Our DFT code (PBE, 216 sites) and PyCCE run on NV⁻ center in diamond with 1.1% ¹³C under (−2, +2, +2)% strain finished: isotropic ¹³C hyperfine coupling constant A_iso at C1 = 128 MHz, nuclear-spin quantum memories per color center = 0.396, spin dephasing time T_2* = 1.65 µs
VASP (PBE) and PyCCE run on ClV⁺ in 3C-SiC at (0, 0, +1)% strain, 2.7% ¹³C and 7% ²⁹Si finished: isotropic ¹³C hyperfine coupling constant A_iso at C1 = 36.1 MHz, nuclear-spin quantum memories per color center = 0.942, spin dephasing time T_2* = 0.991 µs, Hahn-echo decay time = 0.964 ms
VASP (PBE) and PyCCE run on ClV (q = +1) in zinc-blende SiC with isotope fractions of 0.5% ²⁹Si and 0.8% ¹³C under applied strain components of 0%, 0% and +1% finished: isotropic ¹³C hyperfine coupling constant A_iso at C1 = 36.1 MHz, nuclear-spin quantum memories per color center = 0.136, spin dephasing time T_2* = 6.48 µs